Calculated properties

compound, method, remark, result
Ir3Sr on amorphous HfSiO4, r²SCAN, a learned potential made the glass; this method failed a lab check: effective work function on HfO₂, "Φ_m,eff 3.89 eV"
Si0.8125Ge0.1875/Si0.90625Sn0.09375 on Si0.8125Ge0.1875(001), HSE06 + SOC, -, CBO (Si₀.₉₀₆₂₅Sn₀.₀₉₃₇₅ relative to Si₀.₈₁₂₅Ge₀.₁₈₇₅) -0.0552 eV; VBO (Si₀.₈₁₂₅Ge₀.₁₈₇₅ relative to Si₀.₉₀₆₂₅Sn₀.₀₉₃₇₅) -0.197 eV; calculated band gap E_g of Si₀.₈₁₂₅Ge₀.₁₈₇₅ 1.04 eV; calculated band gap E_g of Si₀.₉₀₆₂₅Sn₀.₀₉₃₇₅ 0.788 eV